compound; space group; system; method; remark; result; experimental value
gallium orthotantalate (110); Pnc2; film 8.5 angstroms in thickness; OFR2; doubtful: it includes the strain energy of another functional's geometry; surface energy 1.46 J/m²; -
Ga₆Te₅Se; Cm; ultrathin sheet, 2-layer-thick film; TASK; doubtful; ionization potential 5.07 eV; -
Sc2Rh5CuB2; P4/mbm; neutral Sc-on-Rh antisite (4-fold site), 40-atom cell; SCAN+rVV10; -; density of states within about 0.4 eV of the Fermi level 0.437 states/eV per atom; -
2H-tantalum disulphide; -; Sn incorporated on the S sublattice (Sn_S), 1 in every 16 substituted; revTPSS; doubtful: the average over energy may be far from the value at the Fermi level itself, and can even change the other way; density of states within about 0.4 eV of the Fermi level 0.484 states/eV per atom; -
Cs2PdH2; Pnnm; (001) surface, 8.1 Å film; LDA; -; computed smallest direct gap 1.642 eV; -
MgRhSi₂ (010); Cmcm; film 8.9 angstroms in thickness; r²SCAN; -; computed band gap 0.00 eV; -
Hf3Zr3MnSn2; P31m; neutral Sn interstitial, 27-atom cell; HSE06; -; density of states within about 0.4 eV of the Fermi level 0.491 states/eV per atom; -
Bi4Ge3O12; I-43d; Cr substituting for Bi, 1 in 8; HSE06; -; "computed widest gap near the Fermi level 4.022 eV; computed gap between filled and empty levels 4.022 eV; net spin moment of the cell 3 μB; largest spin moment on one atom 2.528 μB"; undoped Bi4Ge3O12 (eulytite, I-43d): band gap = 4.1 eV (298 K, approximate)
BaCaSi (100); Pnma; film 4.2 angstroms in thickness; r2SCAN+rVV10; -; surface energy 0.63 J/m²; -
SrAg₂GaGe; I4mm; -; PBEsol; -; bulk modulus 70 GPa; -
NbW₆Mo₅ (001); Immm; film 6.7 angstroms in thickness; PBEsol; -; work function 4.86 eV; -
Ti3Cr2Si3; P63/mcm; neutral Si vacancy, 32-atom cell; WC; doubtful: the average over energy may be far from the value at the Fermi level itself, and can even change the other way; density of states within about 0.4 eV of the Fermi level 0.776 states/eV per atom; -
SrAgZnSi₂; I-4m2; Al incorporated on the Zn sublattice (Al_Zn), 1 in every 5 substituted; r²SCAN; -; substitution energy 0.00 eV; -
Ba₂Au₅As₃; P-4m2; -; r²SCAN; -; formation energy -0.55 eV per atom; -
MgTi₂Rh₃; P4/mmm; neutral B at an interstitial site (Bᵢ), supercell of 24 atoms; HSE12s; -; density of states within about 0.4 eV of the Fermi level 0.357 states/eV per atom; -
HfNb2WN4; P-6m2; (11-20) surface, 5.9 Å film; r²SCAN; -; density of states within about 0.2 eV of the Fermi level 0.523 states/eV per atom; -
Ca₂LaIr (100); Pnma; film 11.3 angstroms in thickness; PBEsol; -; surface energy 0.92 J/m²; -
Sc₅RuAu₄; P4/mmm; -; SG4; -; density of states within about 0.2 eV of the Fermi level 0.658 states/eV per atom; -
SrPb₂O₂Cl₂; C2/m; neutral vacant Pb site (Va_Pb), 28-atom simulation cell, with respect to the elemental phases; PET-OMAD-S (machine-learned potential); doubtful: it includes the strain energy of another functional's geometry; formation energy 3.95 eV; -
Pd₂P (110); Fm-3m; film 10.0 angstroms in thickness; r²SCAN; -; density of states within about 0.2 eV of the Fermi level 0.640 states/eV per atom; -
RuBi₂; Pnnm; -; PBEsol; -; "density of states within about 0.4 eV of the Fermi level 0.432 states/eV per atom; shear modulus (Hill average) 59.57 GPa; Young's modulus (Hill average) 150.6 GPa; Poisson's ratio (Hill average) 0.264; longitudinal speed of sound in a polycrystal 3.899 km/s; transverse speed of sound in a polycrystal 2.207 km/s"; -
Ra₂TeF₂ (101); I4/mmm; film 8.5 angstroms in thickness; HSE06; -; computed smallest direct gap 2.074 eV; -
wolfram; Pm-3n; -; SG4; -; density of states within about 0.4 eV of the Fermi level 0.396 states/eV per atom; -
Al₈P₇As; Amm2; neutral vacant Al site (Va_Al) (site 5 of 6), 32-atom simulation cell, with respect to the elemental phases; PBEsol; doubtful: the cell, or its vacuum, may be too small for this result; formation energy 4.16 eV; -